First-principles data

[r2SCAN, from the optical spectrum] Pt5Ag7 [Pm, no. 6]: plasma energy of the free electrons = 5.14 eV
[r2SCAN+rVV10, from the optical spectrum] Sr4LaTe5 [I4/mmm, no. 139]: plasma energy of the free electrons = 2.04 eV
[r2SCAN, from the optical spectrum] InZr4S8 [R-3m]: plasma energy of the free electrons = 1.90 eV
[r2SCAN, from the optical spectrum] La5Ge5Si2 [Cmcm, no. 63]: plasma energy of the free electrons = 2.36 eV
[r2SCAN, from the optical spectrum] Sc4InN3 [P6_3/mmc, no. 194]: plasma energy of the free electrons = 3.82 eV
[r2SCAN, from the optical spectrum] TaNb2VTe8 [R3m, no. 160]: plasma energy of the free electrons = 1.22 eV
[r2SCAN, from the optical spectrum] TaNbC2 [R-3m]: plasma energy of the free electrons = 7.29 eV
[r2SCAN, from the optical spectrum] Sr5Hg2 [C2/c]: plasma energy of the free electrons = 1.91 eV
[r2SCAN, from the optical spectrum] ScAuAl2 [Cmcm, no. 63]: plasma energy of the free electrons = 3.62 eV
[r2SCAN, from the optical spectrum] Bi3Cu2Sb3O14 [R-3m, no. 166]: plasma energy of the free electrons = 0.51 eV
[r2SCAN, from the optical spectrum] W2Si [I4/mcm]: plasma energy of the free electrons = 5.56 eV
[r2SCAN, from the optical spectrum] Zr4Zn2O [C2/m]: plasma energy of the free electrons = 3.64 eV